{"compound": "Co4ZrGe6(001) surface", "space_group": "I-42m, no. 121", "system": "d_slab = 12.8 Å", "method": "HSE06", "calculated electronic band gap [eV]": 0.00}
{"compound": "Zr6CuAs2", "space_group": "P-62m", "system": "(10-10) surface, 6.4 Å film", "method": "HSE06", "calculated electronic band gap [eV]": 0.00}
{"compound": "Ru5Nb2Ta(100) surface", "space_group": "Pbam, no. 55", "system": "d_slab = 13.5 Å", "method": "r²SCAN", "specific surface energy [J/m^2]": 2.99}
{"compound": "Zn4Cu3Ag", "space_group": "R-3m", "method": "SevenNet-0 (machine-learned potential)", "volume [A^3/atom]": 14.0}
{"compound": "ordered AgFeRh4Al1.5Ga0.5", "space_group": "I4/mmm, no. 139", "method": "MS1", "electronic DOS in a window of about ±0.4 eV centered on the Fermi energy [states/eV per atom]": 0.496, "spin polarization around the Fermi energy [%]": -7.68, "highest spin magnetic moment among all atomic sites [Bohr magnetons]": 3.340}
{"compound": "W3MoGeSi7", "space_group": "Imm2", "method": "PBEsol", "electronic DOS in a window of about ±0.4 eV centered on the Fermi energy [states/eV per atom]": 0.143}
{"compound": "GaCo4Se8", "space_group": "F-43m, no. 216", "method": "r²SCAN+rVV10", "volume [A^3/atom]": 19.2}
{"compound": "Al2MoO6", "space_group": "P42/mnm", "system": "(001) surface, 4.3 Å film", "method": "PBEsol", "VBM depth below vacuum [eV]": 5.79}
{"compound": "Mo8TaTi3(001) surface", "space_group": "Immm, no. 71", "system": "d_slab = 14.3 Å", "method": "HSE06", "remark": "doubtful: it includes the strain energy of another functional's geometry", "specific surface energy [J/m^2]": 3.98}
{"compound": "PtRhGe(110) surface", "space_group": "F-43m, no. 216", "system": "d_slab = 6.1 Å", "method": "LDA", "work function [eV]": 5.41}
{"compound": "CaRhBi2", "space_group": "P4/nmm", "method": "PBEsol", "remark": "without LO-TO splitting", "ω_max(Γ) [cm⁻¹]": 177}
{"compound": "ordered In0.875Al0.125N", "space_group": "P3m1, no. 156", "system": "neutral missing In atom (V_In) (site 3 of 7), 48-atom cell, chemical potentials of the pure elements", "method": "r²SCAN", "defect formation energy [eV]": 6.48}
{"compound": "TaMoSi", "space_group": "Pnma", "system": "(100) surface, 3.4 Å film", "method": "r²SCAN", "remark": "doubtful", "electronic DOS in a window of about ±0.2 eV centered on the Fermi energy [states/eV per atom]": 0.738}
{"compound": "Zr2Sr2Sb2OF2", "space_group": "I4/mmm, no. 139", "system": "neutral missing Sr atom (V_Sr), 36-atom cell, chemical potentials of the pure elements", "method": "HSE06", "remark": "doubtful: it includes the strain energy of another functional's geometry", "defect formation energy [eV]": 3.62}
{"compound": "GaInZn2Sr(100) surface", "space_group": "I4mm, no. 107", "system": "d_slab = 6.6 Å", "method": "HSE12s", "work function [eV]": 3.61}
{"compound": "MnV3Zr2", "space_group": "R-3m, no. 166", "system": "Hf incorporated on the Zr sublattice (Hf_Zr), 1 out of 8", "method": "HSEsol", "electronic DOS in a window of about ±0.4 eV centered on the Fermi energy [states/eV per atom]": 0.795}
{"compound": "CoRhMgSi(110) surface", "space_group": "F-43m, no. 216", "system": "d_slab = 6.2 Å", "method": "r²SCAN", "specific surface energy [J/m^2]": 1.62}
{"compound": "Mg3Sc3Pd2Au", "space_group": "P-62m", "method": "PET-OMat-S (machine-learned potential)", "volume [A^3/atom]": 19.8}
{"compound": "NaICl2", "space_group": "R-3m, no. 166", "system": "neutral missing Na atom (V_Na), 28-atom cell, chemical potentials of the pure elements", "method": "MACE-MPA-0 (machine-learned potential)", "defect formation energy [eV]": 3.36}
{"compound": "Pd4SiP", "space_group": "I41/amd, no. 141", "method": "PET-MAD-S 1.6 (machine-learned potential)", "Hill shear modulus [GPa]": 43.70, "Young's modulus E in the Hill approximation [GPa]": 118.7, "stiffness matrix element C11 [GPa]": 184.7, "stiffness matrix element C12 [GPa]": 117.5, "stiffness matrix element C13 [GPa]": 115.5, "stiffness matrix element C33 [GPa]": 187.2}
{"compound": "Zn5AgPt4(110) surface", "space_group": "P4/mmm, no. 123", "system": "d_slab = 8.0 Å", "method": "LDA", "remark": "doubtful: it includes the strain energy of another functional's geometry", "specific surface energy [J/m^2]": 2.24}
{"compound": "ordered BaPdSe1.5S0.5", "space_group": "Pm, no. 6", "method": "PBEsol", "B_0 [GPa]": 41}
{"compound": "PdLaP", "space_group": "P63/mmc, no. 194", "system": "Ba incorporated on the La sublattice (Ba_La), 1 out of 8", "method": "rev-vdW-DF2", "remark": "doubtful", "electronic DOS in a window of about ±0.4 eV centered on the Fermi energy [states/eV per atom]": 0.234}
{"compound": "MoV9(100) surface", "space_group": "C2/m, no. 12", "system": "d_slab = 12.2 Å", "method": "r²SCAN", "specific surface energy [J/m^2]": 3.10}